Calculated properties

We ran GGA-PBE on a substitutional cadmium impurity at the gallium site in Ga2MoO6 (gallium molybdenum oxide) (space group P42/mnm) (1-in-8 replacement) and found that its substitutional energy is 3.33 eV.

We ran r²SCAN on Os4Cd3Si3 (osmium cadmium silicide) (space group C2/m) and found that its average volume per atom is 15.2 Å^3/atom.

We ran rSCAN on an ultrathin sheet of Cl2HfN2Ti (space group P21/m) (2-layer slab) and found that its ionisation energy is 6.66 eV.

We ran MACE-MPA-0 (machine-learned potential) on Cd2HgZnS4 (cadmium mercury zinc sulfide) (space group P3m1) and found that its formation energy is -0.54 eV per atom.

When PbSe3Si (space group R3m) is calculated with r2SCAN+rVV10, the electronic DOS in a window of about ±0.4 eV centered on the Fermi energy is 0.163 states/eV per atom.

When the manganese monotelluride (11-20) surface (space group P63/mmc) (8.3 Å slab) is calculated with GGA-PBEsol (remark: not the ground state), the electronic DOS in a window of about ±0.4 eV centered on the Fermi energy is 0.914 states/eV per atom, the spin polarization around the Fermi energy is -17.43 % and the largest local spin magnetic moment μ_spin is 3.672 μ_B.

We ran AM05 on the intermetallic VPtNi (001) surface (space group C2/c) (8.5 Å slab) and found that its E_vac − EF is 5.04 eV.

When NaLaHfZrO6 (space group Cm) is calculated with mBJ (remark: doubtful), the direction-averaged hole mass mh (harmonic mean) is 2.232 m0.

When a neutral vacant tin site in C3GeSi3Sn (space group Pmm2) (32-atom simulation cell, with respect to the elemental phases) is calculated with GGA-PBE, the energy of formation is 0.19 eV.

When a neutral vanadium-on-tantalum antisite defect in intermetallic Ta2VOs (space group Fm-3m) (32-atom simulation cell, with respect to the elemental phases) is calculated with PET-OMat-S (machine-learned potential), the energy of formation is 0.27 eV.

We ran GGA-PBEsol on the monoclinic bismuth trioxide (010) surface (12.1 Å slab) and found that its E_vac − E_CBM is 2.98 eV.

We ran GGA-PBE on stannic selenide (space group Fd-3m) and found that its bulk modulus B0 is 30 GPa.

We ran RPBE on the (0001) surface of ReRu3 (space group P63/mmc) (6.5 Å film) (remark: doubtful: it includes the strain energy of another functional's geometry) and found that its E_surf is 2.61 J/m².

When a thin film exposing the (110) face of intermetallic CaAu2Cd (approx. thickness 7 Å, Ag instead of the outermost Ca) is calculated with WC, the computed band gap is 0.00 eV.

When HfO2 (phase not stated) is measured, the electronic permittivity is 4 (refractive index squared) and the refractive index is 1.95 (infrared). When t-hafnium dioxide is calculated with GGA-PBE, the average ε∞ is 5.024, the directionally averaged long-wavelength refractive index is 2.241 and the refractive index difference ne − no is -0.121.

When the (11-20) surface of LaYO3 (space group P3m1) (7.6 Å film) is calculated with GGA-PBE, the ionisation energy is 4.11 eV.